Calculated properties

* ordered Sc₀.₅In₀.₅N (R-3m, no. 166), uniaxial ε_[1-100] = +2.4%, ε⊥ = 0: GGA-PBE E_strain 7.326 meV atom⁻¹, uniaxial normal stress (compression negative) 8.014 GPa
* BN (boron nitride), nanosheet, ε_biax = +0.8% in plane: r2SCAN meta-GGA E_strain 3.710 meV atom⁻¹, average in-plane stress (tensile positive) 2.843 N/m
* ordered Mg₀.₈₇₅Zn₀.₁₂₅O (P2/m, no. 10), shear strain of +1.2% between the [100] and [010] directions: PET-OMat-S (machine-learned potential) E_strain 0.488 meV atom⁻¹, shear stress 1.356 GPa
* Au₂CuInSn₄ (P2/m, no. 10), +1.5% axial strain in the [100] direction: MACE-MPA-0 (machine-learned potential) E_strain 0.876 meV atom⁻¹, uniaxial normal stress (compression negative) 0.751 GPa